Calculated properties

When NaRhF6 (I-4m2) (bands: r2scan, kelvin: 600) is calculated with r2SCAN+DMFT on the frontier bands at 600 K, the instantaneous local moment along one axis by DMFT on the frontier bands is 2 μB.